DFT results

[r²SCAN] CrTi4N5 (C2/m): shear modulus G = 193 GPa, E-modulus = 474 GPa